GaNiFe (space group P3m1); r²SCAN; reflectance (450 nm) 44 %; reflectance (550 nm) 49 %; reflectance (633 nm) 53 %; reflectance (650 nm) 53 %